Calculated properties

Task: estimate the transition-state theory on optB88-vdW//r²SCAN+rVV10 result for the reaction Mo(CO)6 → Mo(CO)5* + CO at a full inhibitor layer of 1,2,4-triazole (bound by triazole + OH* → C2H2N3* + H2O; 3.4 per nm²) on amorphous SiO2 with 4.1×10¹⁴ OH/cm² (at a gas pressure of 10 Pa, in a 1.45 nm² simulation cell) (remark: not checked against measurements; one patch of a glass that a learned potential made; the slab has a lower form; with estimated vibrations).
Answer: common logarithm of the net per-site reaction rate in s⁻¹ at 150 °C, competition from other reactions ignored -12.7, common logarithm of the net per-site reaction rate in s⁻¹ at 250 °C, competition from other reactions ignored -10.3 and common logarithm of the net per-site reaction rate in s⁻¹ at 350 °C, competition from other reactions ignored -8.7